| crystal | symmetry | case | measured | functional | remark | result |
|---|---|---|---|---|---|---|
| bismuth ruthenium iron oxide (Bi<sub>2</sub>RuFeO<sub>6</sub>) | R3 | [0001] axis strained uniaxially by +1.6% | - | GGA-PBEsol | - | net magnetization 0.49 Bohr magnetons per atom |
| chromium(III) fluoride | R-3c | ferromagnetic | CrF3 (R-3c): formation enthalpy -1159 kJ/mol (298 K) | GGA-PBEsol | - | formation enthalpy -2.59 eV/atom |
| inverse perovskite PbSr<sub>3</sub>O | - | - | - | PBE0 | - | calculated energy band gap 0.00 eV |
| boron nitride | - | two-dimensional crystal | - | r²SCAN | - | electron affinity (EA) 0.81 eV |
| titanium niobium germanide (TiNbGe<sub>4</sub>) | Amm2 | - | - | PBEsol+SOC | doubtful: it includes the strain energy of another functional's geometry | formation enthalpy -0.38 eV/atom |
| Cd2SnZnO4 | Pm | -2.4% biaxial strain in the (001) plane | - | MACE-MPA-0+D3(BJ) (machine-learned potential) | - | ΔE vs. the undeformed cell 5.933 meV atom⁻¹; mean biaxial stress (tension positive) -2.580 GPa |
| Ba2TiSnO6 | P4/mmm | - | - | GGA-PBE | - | formation enthalpy -2.63 eV/atom |
| Li2TaSbO6 | R3 | - | - | GGA-PBE | - | Debye temperature Θ<sub>D</sub> from the average sound velocity 592.4 K |
| Mo-Ru-Al compound MoRu<sub>2</sub>Al | Fm-3m | - | - | SevenNet-l3i5 (machine-learned potential) | - | modulus of rigidity (Hill average) 63.54 GPa; Hill-averaged Young's modulus 175.9 GPa; single-crystal elastic constant C11 306.8 GPa; single-crystal elastic constant C12 226.6 GPa; single-crystal elastic constant C44 86.50 GPa; ν<sub>H</sub> 0.384 |
| AlInAsSb | R3m | - | - | B3LYP | - | calculated energy band gap 0.85 eV |
| In3Al2GaP3As3 | Cm | -1% uniaxial strain along [001] | - | GGA-PBEsol | - | d<sub>max</sub> from In to its first coordination shell 2.622 Å; mean lateral strain ε<sub>lat</sub> 0.273 % |
| MgZn3O4 | I-42m | - | - | GGA-PBE | - | cell length a 4.614 Å; c 9.226 Å; mass density 4.810 g/cc; mean distance to the closest neighbouring atom 1.991 Å; shortest bond length from O to its first coordination sphere 1.985 Å; d<sub>max</sub> from O to its first coordination shell 2.002 Å |